r²SCAN+rVV10 predicts that the (11-20) surface of BaNiGe2 (R-3m) (8.1 Å film) has a surface energy γ of 0.89 J/m².
r2SCAN predicts that the Al$_2$PSb (11$\bar{2}$0) surface (R3m, rhombohedral) (8.2 Å thick film) has a surface energy γ of 0.64 J/m².
HSE06 predicts that the (100) surface of PdCuIn4 (I422) (6.6 Å film) (remark: doubtful: it includes the strain energy of another functional's geometry) has a surface energy γ of 0.74 J/m².
r2SCAN gives the SnRh$_2$Y (100) surface (I4/mmm, tetragonal) (6.7 Å thick film) a surface energy γ of 1.28 J/m².
r²SCAN+SOC predicts that the cubic elpasolite InKCs$_2$Cl$_6$ (110) surface (11.5 Å thick film) (remark: doubtful: it includes the strain energy of another functional's geometry) has a surface energy γ of 0.20 J/m².
BLYP predicts that the (11-20) face of K2PbSnAs2 (P3m1) (10.5-Å-thick slab) has a surface energy γ of 0.28 J/m².
r²SCAN+D3(BJ)-ATM predicts that the Sn$_2$Ca$_6$O (0001) surface (P$\bar{3}$m1, trigonal) (11.3 Å thick film) has a surface energy γ of 0.94 J/m².
r2SCAN predicts that the Au$_5$Pd$_4$ (100) surface (I4/mmm, tetragonal) (4.3 Å thick film) has a surface energy γ of 1.56 J/m².
LDA gives the (010) surface of Pt6Cu5Al (Cmmm) (11.7 Å film) (remark: doubtful: it includes the strain energy of another functional's geometry) a surface energy γ of 2.47 J/m².
HSE06 predicts that the ZnCd$_2$SeTe$_2$ (100) surface (I$\bar{4}$m2, tetragonal) (6.6 Å thick film) has a surface energy γ of 0.29 J/m².
r²SCAN+SOC gives the In$_5$Y$_4$Ba (101) surface (P4/mmm, tetragonal) (11.1 Å thick film) a surface energy γ of 1.05 J/m².
r2SCAN gives the ReBe$_2$ (10$\bar{1}$0) surface (P6$_3$/mmc, hexagonal) (11.3 Å thick film) a surface energy γ of 3.89 J/m².
PBEsol predicts that the (001) surface of NiTi2O5 (Cmcm) (9.8 Å film) has a surface energy γ of 1.30 J/m².
LDA gives the CdLi$_2$Ge (110) surface (Fm$\bar{3}$m, cubic) (9.0 Å thick film) (remark: doubtful: it includes the strain energy of another functional's geometry) a surface energy γ of 0.65 J/m².
PET-OMAD-S (machine-learned potential) gives the WZrBaN$_4$ (110) surface (P2$_1$/m, monoclinic) (8.0 Å thick film) (remark: doubtful: the cells may differ in a second way, such as a distortion that only some of them made, so their differences needn't come from the stated change) a surface energy γ of 0.89 J/m².
r²SCAN+rVV10 predicts that the Ru$_2$Ag$_3$LiO$_6$ (010) surface (C2/m, monoclinic) (4.4 Å thick film) (remark: doubtful: it includes the strain energy of another functional's geometry) has a surface energy γ of 1.72 J/m².
PET-OMAD-S (machine-learned potential) predicts that the AgCa$_5$ (110) surface (P4/mmm, tetragonal) (8.0 Å thick film) has a surface energy γ of 0.47 J/m².
SevenNet-0 (machine-learned potential) gives the (101) surface of Ba3In2O4S2 (I4/mmm) (4.2 Å film) a surface energy γ of 0.61 J/m².
MACE-MPA-0 (machine-learned potential) gives the Ni$_5$Pd$_2$Fe (100) surface (I4/mmm, tetragonal) (9.1 Å thick film) a surface energy γ of 2.07 J/m².
HSE06 gives the InZnAgSe$_3$ (010) surface (Cm, monoclinic) (6.2 Å thick film) a surface energy γ of 0.33 J/m².
r2SCAN predicts that the RuNbP (010) surface (Pnma, orthorhombic) (3.7 Å thick film) has a surface energy γ of 2.44 J/m².
r2SCAN predicts that the Sc$_3$Mg$_5$ (100) surface (I4/mmm, tetragonal) (12.6 Å thick film) has a surface energy γ of 1.08 J/m².
PET-OMat-S (machine-learned potential) predicts that the (100) surface of Rh3Ga (Pmmn) (6.6 Å film) has a surface energy γ of 1.57 J/m².
PET-OMat-S (machine-learned potential) gives the PtRh$_4$ (001) surface (I4/m, tetragonal) (7.6 Å thick film) a surface energy γ of 2.33 J/m².